| compound | symmetry | theory | electric field gradient (EFG) V_zz at gallium nuclei [×10²¹ V/m²] | η_Q(Ga) | size of the Ga NMR quadrupolar coupling C_Q [MHz] | highest NQR transition frequency for Ga [MHz] |
|---|---|---|---|---|---|---|
| TlCaGaO4 | Cmcm | r²SCAN | -2.44 | 0.87 | 10.1 | 5.64 |